{"formula": "Ge2 Mo1 Si4 Ti2", "case": "slab model of the (001) surface, around 13 Å in thickness, indices relative to the ordered structure's axes, outermost Si exchanged for Pt", "xc": "PBEsol", "density of states within about 0.2 eV of the Fermi energy [states/eV per atom]": 0.678}
{"formula": "L21 ScCu₂Al", "xc": "HSE06", "density of states within about 0.2 eV of the Fermi energy [states/eV per atom]": 0.264, "⟨vF⟩ [10⁵ m/s]": 7.679}
{"formula": "MnAl6Si2", "sg": "P-62m", "case": "(10-10) surface, 17.7 Å film", "xc": "r2SCAN", "density of states within about 0.2 eV of the Fermi energy [states/eV per atom]": 0.299}
{"formula": "rhombohedral Ba1 Ca1 Ga1 Ir1 (112̄0) surface", "sg": "R3m, rhombohedral", "case": "thickness t = 8.6 Å", "xc": "r2SCAN", "density of states within about 0.2 eV of the Fermi energy [states/eV per atom]": 0.606}
{"formula": "orthorhombic Co1 Fe1 I1 P1", "sg": "Pmm2, orthorhombic", "case": "two-dimensional crystal, thickness of 3 layers", "xc": "rev-vdW-DF2", "density of states within about 0.2 eV of the Fermi energy [states/eV per atom]": 0.612}
{"formula": "tetragonal As1 Cu2 Ni1 S4 (100) surface", "sg": "I4̄2m, tetragonal", "case": "thickness t = 5.2 Å", "xc": "r2SCAN", "density of states within about 0.2 eV of the Fermi energy [states/eV per atom]": 0.290}
{"formula": "tetragonal Al4 Ni1 Si2 Y2 (101) surface", "sg": "I4/mmm, tetragonal", "case": "thickness t = 8.0 Å", "xc": "LDA", "remark": "doubtful", "density of states within about 0.2 eV of the Fermi energy [states/eV per atom]": 0.527}
{"formula": "tetragonal Fe2 Mo1 V1 (110) surface", "sg": "P4/mmm, tetragonal", "case": "thickness t = 5.8 Å", "xc": "PBEsol", "remark": "doubtful", "density of states within about 0.2 eV of the Fermi energy [states/eV per atom]": 1.192, "spin polarisation of the electronic states near the Fermi level [%]": -25.30, "maximum atom-resolved spin moment [μ_B]": 1.174}
{"formula": "tetragonal Pd6 Si1 Zn1 (100) surface", "sg": "I4/mmm, tetragonal", "case": "thickness t = 4.0 Å", "xc": "r²SCAN+rVV10", "remark": "doubtful", "density of states within about 0.2 eV of the Fermi energy [states/eV per atom]": 0.477}
{"formula": "BaGdO3", "sg": "R-3c", "case": "(10-10) surface, 3.6 Å film", "xc": "PBEsol", "density of states within about 0.2 eV of the Fermi energy [states/eV per atom]": 0.618, "spin polarisation of the electronic states near the Fermi level [%]": 99.48, "maximum atom-resolved spin moment [μ_B]": 6.661}
{"formula": "Ga2 Pd1 Ru1", "case": "slab model of the (110) surface, film thickness ~9 Å", "xc": "PBEsol", "density of states within about 0.2 eV of the Fermi energy [states/eV per atom]": 0.496}
{"formula": "cubic Mg1 Ti1 Zn2 (110) surface", "sg": "Fm3̄m, cubic", "case": "thickness t = 6.7 Å", "xc": "r²SCAN+D3(BJ)", "density of states within about 0.2 eV of the Fermi energy [states/eV per atom]": 0.611}
{"formula": "monoclinic Fe2 Ni1 Pd1 Pt2 (010) surface", "sg": "Cm, monoclinic", "case": "thickness t = 3.8 Å", "xc": "HSE06", "density of states within about 0.2 eV of the Fermi energy [states/eV per atom]": 0.368, "spin polarisation of the electronic states near the Fermi level [%]": -29.75, "maximum atom-resolved spin moment [μ_B]": 3.560}
{"formula": "Pt3Ag2", "sg": "I4/mmm", "xc": "r²SCAN+D3(BJ)+SOC", "density of states within about 0.2 eV of the Fermi energy [states/eV per atom]": 0.941}
{"formula": "CrB-type zirconium monosilicide (100) surface", "case": "thickness t = 5.6 Å", "xc": "HSE06", "density of states within about 0.2 eV of the Fermi energy [states/eV per atom]": 0.545}
{"formula": "tetragonal P3 Pd2 Pt2 Sr2 (100) surface", "sg": "I4̄m2, tetragonal", "case": "thickness t = 6.3 Å", "xc": "r²SCAN+D3(BJ)-ATM", "density of states within about 0.2 eV of the Fermi energy [states/eV per atom]": 0.493}